First-principles data

a-In-Zn-O (cation ratio In:Zn = 1:5), Zn atom (neighbours O at 1.93, 1.94 and 2.02 Å; H at 1.71 Å; nearest metal Zn at 2.73 Å; 1.71 Å from the defect) at an O vacancy holding one H (charge +1; as H on metal; the missing O was bonded to 4 Zn; nearest metals Zn at 1.9 Å, Zn at 2.0 Å, Zn at 2.1 Å, Zn at 2.1 Å and Zn at 3.5 Å); LAK ΔSCF on r2SCAN geometries (remark: not checked against measurements; a learned potential made the glass; without the cell's charged background, about 0.2 eV higher per unit of positive charge); Zn 2p core-level shift (CLS) from the mean Zn binding energy in the pristine film 0.17 eV
amorphous In-Ga-Zn oxide (In:Ga:Zn = 1:3:2), nearest metal to an H on metal at an O vacancy holding one H (charge -1; with two electrons trapped on metals); LAK ΔSCF on r2SCAN geometries (remark: not checked against measurements; a learned potential made the glass; without the cell's charged background, about 0.2 eV higher per unit of positive charge; some sites may ionize in a larger cell; some sites aren't minima in HSE06; some sites include a lasting rearrangement of the glass; most sites are probably less stable than at charge +1); mean shift in Zn 2p core-electron binding energy (ΔCEBE) across 9 sites where the atom is zinc, measured from that element's average in the defect-free film -0.04 eV; Zn 2p CLS (min. of 9 Zn sites, site BE minus average Zn BE in the defect-free film) -0.45 eV; E<sub>b</sub>(Zn 2p, highest of 9 Zn sites) − E<sub>b</sub>(Zn 2p, defect-free film mean) 0.38 eV
zinc-blende ZnSe, Cl-for-Se substitution, charge +1, atom: Zn with 3 Se at 2.41 Å and 1 Cl at 2.63 Å, 2.6 Å from the defect; HSE06 ΔSCF on r2SCAN geometries (remark: such values missed their lab check, which had only other elements); E<sub>B</sub>(Zn 2p) − E<sub>B</sub>(Zn 2p, perfect crystal) 0.74 eV
bixbyite In<sub>2</sub>O<sub>3</sub>, pair made of a Zn-for-In substitution and a Ga-for-In substitution, charge -1, on the In site with 6 O at 2.18 Å and the In site with 6 O at 2.13 to 2.23 Å, atom: Zn with 6 O at 2.07 to 2.30 Å, part of the defect; PBEsol ΔSCF on r2SCAN geometries (remark: such values missed their lab check, which had only other elements); ΔE<sub>B</sub>(Zn 2p) relative to Zn_In (q = -1) 0.10 eV
amorphous In-Zn oxide (In:Zn = 2:1), Zn atom (with a share of the trapped electrons; neighbours O at 1.95, 1.99 and 2.13 Å; nearest metal In at 2.60 Å; 3.48 Å from the defect) at interstitial H (charge -1; as a hydroxyl; nearest metals Zn at 2.4 Å, In at 2.8 Å, In at 2.9 Å, In at 3.0 Å and In at 3.1 Å); HSE06 ΔSCF on r2SCAN geometries (remark: not checked against measurements; a learned potential made the glass; metals trap two of the electrons, and in HSE06 such forms are almost never as stable as charge +1; without the cell's charged background, about 0.2 eV higher per unit of positive charge); Zn 2p core-level shift (CLS) from the mean Zn binding energy in the pristine film 0.27 eV
a-In-Zn-O (cation ratio In:Zn = 1:3), Zn atom (neighbours O at 1.96, 1.96, 1.97 and 2.04 Å; nearest metal Zn at 3.00 Å), defect-free, quenched sample 6; HSE06 ΔSCF on r2SCAN geometries (remark: not checked against measurements; a learned potential made the glass); Zn 2p core-level shift (CLS) from the mean Zn binding energy in the pristine film -0.19 eV
a-In-Zn-O (cation ratio In:Zn = 1:2), Zn atom (with a share of the trapped electrons; neighbours O at 1.98, 2.03 and 2.19 Å; nearest metal Zn at 2.60 Å; 1.46 Å from the defect) at an O vacancy with one H 2.9 Å away (charge -1; as H on metal; the missing O was bonded to 4 Zn; the metals nearest to the vacant site are Zn at 1.5 Å, Zn at 1.6 Å, Zn at 1.8 Å, Zn at 2.3 Å and Zn at 3.2 Å); r2SCAN ΔSCF (remark: not checked against measurements; a learned potential made the glass; it may ionize in a larger cell; metals trap two of the electrons, and in HSE06 such forms are almost never as stable as charge +1; without the cell's charged background, about 0.2 eV higher per unit of positive charge); Zn 2p core-level shift (CLS) from the mean Zn binding energy in the pristine film -0.04 eV
amorphous In-Ga-Zn oxide (In:Ga:Zn = 1:2:1), Zn atom (neighbours O at 1.99, 1.99, 2.01 and 2.08 Å; nearest metal Ga at 2.80 Å; 2.92 Å from the defect) at interstitial H (charge +1; as a hydroxyl; nearest metals Ga at 2.5 Å, Ga at 2.5 Å, Zn at 2.9 Å, In at 3.0 Å and In at 4.0 Å); r2SCAN ΔSCF (remark: not checked against measurements; a learned potential made the glass; includes a lasting rearrangement of the glass; without the cell's charged background, about 0.2 eV higher per unit of positive charge); Zn 2p core-level shift (CLS) from the mean Zn binding energy in the pristine film 0.30 eV
amorphous InGaZnO4 of low density (5.53 g/cm³), Zn atom (with a share of the trapped electrons; neighbours O at 1.95, 2.23 and 2.27 Å; nearest metal Ga at 2.40 Å; 1.78 Å from the defect) at an O vacancy with one H 2.7 Å away (charge -1; as H on metal; the missing O was bonded to 1 Ga and 2 Zn; the metals nearest to the vacant site are Ga at 1.4 Å, Zn at 1.8 Å, Ga at 2.9 Å, Zn at 3.4 Å and Ga at 3.7 Å); r2SCAN ΔSCF (remark: not checked against measurements; a learned potential made the glass; metals trap two of the electrons, and in HSE06 such forms are almost never as stable as charge +1; without the cell's charged background, about 0.2 eV higher per unit of positive charge); Zn 2p core-level shift (CLS) from the mean Zn binding energy in the pristine film 0.07 eV
a-Ga-Zn-O (cation ratio Ga:Zn = 1:2), Zn atom (neighbours O at 1.90, 1.94 and 2.09 Å; H at 1.68 Å; nearest metal Zn at 3.04 Å; 1.68 Å from the defect) at an O vacancy holding one H (charge +1; as H on metal; the missing O was bonded to 1 Ga and 3 Zn; nearest metals Zn at 1.7 Å, Zn at 2.3 Å, Zn at 2.5 Å, Zn at 2.6 Å and Ga at 3.3 Å); HSE06 ΔSCF on r2SCAN geometries (remark: not checked against measurements; a learned potential made the glass; includes a lasting rearrangement of the glass; without the cell's charged background, about 0.2 eV higher per unit of positive charge); Zn 2p core-level shift (CLS) from the mean Zn binding energy in the pristine film -0.04 eV
a-Ga-Zn-O (cation ratio Ga:Zn = 1:5), Zn atom (neighbours O at 1.93, 1.96, 1.99 and 2.00 Å; nearest metal Zn at 2.93 Å), defect-free, quenched sample 4; LAK ΔSCF on r2SCAN geometries (remark: not checked against measurements; a learned potential made the glass); Zn 2p core-level shift (CLS) from the mean Zn binding energy in the pristine film -0.07 eV
a-Ga-Zn-O (cation ratio Ga:Zn = 2:1), Zn atom (with a share of the trapped electrons; neighbours O at 1.90, 2.01 and 2.46 Å; nearest metal Ga at 2.36 Å; 2.55 Å from the defect) at interstitial H (charge -1; as a hydroxyl; nearest metals Ga at 2.4 Å, Zn at 2.5 Å, Zn at 2.6 Å, Zn at 2.6 Å and Ga at 2.7 Å); LAK ΔSCF on r2SCAN geometries (remark: not checked against measurements; a learned potential made the glass; metals trap two of the electrons; includes a lasting rearrangement of the glass; without the cell's charged background, about 0.2 eV higher per unit of positive charge); Zn 2p core-level shift (CLS) from the mean Zn binding energy in the pristine film -0.03 eV
amorphous multicomponent oxide with In, Ga and Zn cations in a mole ratio of 3:2:1, Zn atom (neighbours O at 1.88, 1.92, 2.12 and 2.16 Å; nearest metal Ga at 3.04 Å; 2.79 Å from the defect) at interstitial H (charge +1; as a hydroxyl; nearest metals In at 2.5 Å, Zn at 2.5 Å, Zn at 2.8 Å, In at 2.9 Å and In at 3.0 Å); r2SCAN ΔSCF (remark: not checked against measurements; a learned potential made the glass; without the cell's charged background, about 0.2 eV higher per unit of positive charge); Zn 2p core-level shift (CLS) from the mean Zn binding energy in the pristine film 0.36 eV
amorphous In-Ga-Zn oxide (In:Ga:Zn = 5:1:6), Zn atom (with a share of the trapped electrons; neighbours O at 1.93, 1.95 and 2.40 Å; nearest metal Ga at 2.42 Å; 1.56 Å from the defect) at an O vacancy with one H 2.0 Å away (charge -1; as H on metal; the missing O was bonded to 1 In, 1 Ga and 1 Zn; the metals nearest to the vacant site are Zn at 1.6 Å, Ga at 1.7 Å, In at 2.3 Å, Zn at 3.4 Å and In at 3.4 Å); r2SCAN ΔSCF (remark: not checked against measurements; a learned potential made the glass; it may ionize in a larger cell; metals trap two of the electrons, and in HSE06 such forms are almost never as stable as charge +1; without the cell's charged background, about 0.2 eV higher per unit of positive charge); Zn 2p core-level shift (CLS) from the mean Zn binding energy in the pristine film -0.24 eV
amorphous InGaZnO<sub>4</sub> capped with amorphous Al<sub>2</sub>O<sub>3</sub>, Zn atom (bonded to 3 O at 1.85 to 1.99 Å; 3.9 Å from the defect's centre; 0.4 Å into the amorphous InGaZnO4 from the interface) at N on O's site with added H (charge +6; 3.7 Å into the amorphous InGaZnO4 from the interface) in a stack; HSE06 ΔSCF (remark: atoms' shifts narrowly missed their lab check; one small model of the interface; includes a wider rearrangement of the stack; an unsure alignment; atoms move off their sites); Zn 2p core-level shift with respect to the mean binding energy in the interior of a-InGaZnO<sub>4</sub> without the defect 2.00 eV
amorphous multicomponent oxide with In, Ga and Zn cations in a mole ratio of 1:1:4, Zn atom (with a share of the trapped electrons; neighbours O at 1.97, 2.09 and 2.11 Å; nearest metal Zn at 2.42 Å; 1.53 Å from the defect) at an O vacancy with one H 4.2 Å away (charge -1; as H on metal; the missing O was bonded to 4 Zn; the metals nearest to the vacant site are Zn at 1.5 Å, Zn at 1.7 Å, In at 2.1 Å, Zn at 2.7 Å and Zn at 3.3 Å); HSE06 ΔSCF on r2SCAN geometries (remark: not checked against measurements; a learned potential made the glass; it may ionize in a larger cell; metals trap two of the electrons, and in HSE06 such forms are almost never as stable as charge +1; without the cell's charged background, about 0.2 eV higher per unit of positive charge); Zn 2p core-level shift (CLS) from the mean Zn binding energy in the pristine film -0.37 eV
amorphous multicomponent oxide with In, Ga and Zn cations in a mole ratio of 1:3:6, Zn atom (neighbours O at 1.92, 1.92 and 2.07 Å; H at 1.68 Å; nearest metal Zn at 2.67 Å; 1.68 Å from the defect) at interstitial H (charge -1; as H on metal; nearest metals Zn at 1.7 Å, Zn at 1.7 Å, Zn at 3.1 Å, Zn at 3.1 Å and Zn at 3.3 Å); r2SCAN ΔSCF (remark: not checked against measurements; a learned potential made the glass; usually not the lowest form at this charge; without the cell's charged background, about 0.2 eV higher per unit of positive charge); Zn 2p core-level shift (CLS) from the mean Zn binding energy in the pristine film -0.10 eV
amorphous multicomponent oxide with In, Ga and Zn cations in a mole ratio of 2:1:3, Zn atom (neighbours O at 1.99, 2.01 and 2.07 Å; H at 1.66 Å; nearest metal Zn at 2.88 Å; 1.66 Å from the defect) at interstitial H (charge -1; as H on metal; nearest metals Zn at 1.7 Å, Zn at 1.7 Å, Zn at 2.6 Å, Zn at 2.7 Å and Zn at 3.0 Å); r2SCAN ΔSCF (remark: not checked against measurements; a learned potential made the glass; usually not the lowest form at this charge; includes a lasting rearrangement of the glass; without the cell's charged background, about 0.2 eV higher per unit of positive charge); Zn 2p core-level shift (CLS) from the mean Zn binding energy in the pristine film 0.16 eV
amorphous InGa<sub>3</sub>Zn<sub>2</sub>O<sub>8</sub> capped with amorphous Al<sub>2</sub>O<sub>3</sub>, Zn atom (bonded to 5 O at 2.00 to 2.27 Å; bonded to the added O; 5.8 Å into the amorphous InGa3Zn2O8 from the interface) at interstitial O (charge 0; 6.4 Å into the amorphous InGa3Zn2O8 from the interface) in a stack; HSE06 ΔSCF (remark: atoms' shifts narrowly missed their lab check; one small model of the interface; includes a wider rearrangement of the stack; atoms move off their sites); ΔE<sub>B</sub>(Zn 2p) relative to the same atom in the defect-free system -0.11 eV
amorphous multicomponent oxide with In, Ga and Zn cations in a mole ratio of 2:1:2, Zn atom (neighbours O at 1.89, 1.98, 1.99 and 2.09 Å; nearest metal Zn at 3.20 Å), defect-free, quenched sample 6; r2SCAN ΔSCF (remark: not checked against measurements; a learned potential made the glass); Zn 2p core-level shift (CLS) from the mean Zn binding energy in the pristine film -0.14 eV
amorphous multicomponent oxide with In, Ga and Zn cations in a mole ratio of 1:1:2, Zn atom (with a share of the trapped electrons; neighbours O at 1.95, 2.00 and 2.13 Å; nearest metal Zn at 2.49 Å; 1.78 Å from the defect) at an O vacancy (charge 0; the missing O was bonded to 1 In, 1 Ga and 2 Zn; nearest metals Zn at 1.8 Å, In at 1.9 Å, Zn at 1.9 Å, Ga at 2.5 Å and Zn at 3.4 Å); r2SCAN ΔSCF (remark: not checked against measurements; a learned potential made the glass); Zn 2p core-level shift (CLS) from the mean Zn binding energy in the pristine film 0.10 eV
a-Ga-Zn-O (cation ratio Ga:Zn = 1:1), Zn atom (neighbours O at 2.07, 2.10, 2.10 and 2.27 Å; H at 1.66 Å; nearest metal Ga at 3.04 Å; 1.66 Å from the defect) at interstitial H (charge -1; as H on metal; nearest metals Zn at 1.7 Å, Zn at 1.7 Å, Ga at 3.1 Å, Ga at 3.2 Å and Ga at 3.4 Å); LAK ΔSCF on r2SCAN geometries (remark: not checked against measurements; a learned potential made the glass; usually not the lowest form at this charge; without the cell's charged background, about 0.2 eV higher per unit of positive charge); Zn 2p core-level shift (CLS) from the mean Zn binding energy in the pristine film -0.41 eV
amorphous In-Ga-Zn oxide (In:Ga:Zn = 2:1:1), metal with a share of the trapped electrons at an O vacancy (charge 0); LAK ΔSCF on r2SCAN geometries (remark: not checked against measurements; a learned potential made the glass; some sites may ionize in a larger cell); mean shift in Zn 2p core-electron binding energy (ΔCEBE) across 6 sites where the atom is zinc, measured from that element's average in the defect-free film 0.09 eV; Zn 2p CLS (min. of 6 Zn sites, site BE minus average Zn BE in the defect-free film) -0.38 eV; E<sub>b</sub>(Zn 2p, highest of 6 Zn sites) − E<sub>b</sub>(Zn 2p, defect-free film mean) 0.48 eV; site-to-site variation (1σ) in the Zn 2p core-level shift across the 6 sites where the atom in question is Zn 0.37 eV
amorphous In<sub>3</sub>GaZn<sub>2</sub>O<sub>8</sub> capped with amorphous Al<sub>2</sub>O<sub>3</sub>, Zn atom (bonded to 4 O at 1.92 to 2.26 Å; 2.6 Å from the defect's centre; 0.9 Å into the amorphous In3GaZn2O8 from the interface) at an O vacancy (charge +2; 0.4 Å into the amorphous Al2O3 from the interface) in a stack; HSE06 ΔSCF (remark: atoms' shifts narrowly missed their lab check; one small model of the interface; includes a wider rearrangement of the stack); ΔE<sub>B</sub>(Zn 2p) relative to the same atom in the defect-free system 0.26 eV